DFT results

intermetallic SrCa4Mg, (110) film, ca. 8 Å thick, in the ordered crystal's own setting, outermost Ca sites occupied by La
functional: AM05
density of states N(E) averaged over approximately EF ± 0.2 eV: 1.461 states/eV per atom